Formula & Symmetry & System & Theory & ΔE$_f$ [eV] \\
\hline
Al$_2$AuPtCa & P4/nmm, tetragonal & neutral $\mathrm{Ca_{Au}}$ defect, vs. pure elements, 30 atoms/cell & DFT-r2SCAN & 1.61 \\